Q: What does rev-vdW-DF2 give for the reaction Mo((CH3)3CN)2(N(CH3)2)2* → Mo((CH3)3CN)2(CH3NCH2)(N(CH3)2)* + H* on Mo(110) precovered with 2.3 (CH3)3CN per nm² (1.75 nm² cell) (remark: this method missed its lab check on clean surfaces' barriers)?
A: The activation barrier from the adsorbed reactant is 0.39 eV, the energy of the transition state relative to the gas-phase reactant is -1.24 eV and the energy of the transition state less that on the clean surface, both relative to the gas is 3.03 eV.

Q: What does optB88-vdW//rev-vdW-DF2 give for the reaction O2* → 2 O* on Ir(111) precovered with 1.9 (EtCp) per nm² (1.61 nm² cell) (remark: the same calculation in rev-vdW-DF2 missed its lab check on clean surfaces' barriers)?
A: The activation barrier from the adsorbed reactant is 0.08 eV and the reverse activation barrier from the separately adsorbed products is 2.40 eV.